Computed values

## Si vacancy near the interface of a HfO2/SiO2 bilayer on Si0.5Ge0.5(001) strained to match Si, 7.4 Å deep in Si0.5Ge0.5, measured from interface 1 (upper (001) face of Si0.5Ge0.5 against SiO2), 4 Si neighbours
HSE06 results
remark: one site in one model; one charge is only metastable; the defect moves or rebonds away from this site; a nearby site is lower; a lower state of another sort isn't counted; its rebonding leaves an atom further out short of a bond; not converged with the cell's size; this method missed its lab check; includes rebonding
vertical charge transition level above the Si0.5Ge0.5 VBM (charge -1 → -2): 0.54 eV
configuration-coordinate difference ΔQ between the -1 and -2 charge states: 27.5 amu^½ Å